| compound | space group | theory | bulk modulus K [GPa] |
|---|---|---|---|
| Mg2Y3 | P4/mmm | PET-MAD-S 1.6 (machine-learned potential) | 39 |
| Hf4ZnAlN2 | P-6m2 | PET-OMat-S (machine-learned potential) | 140 |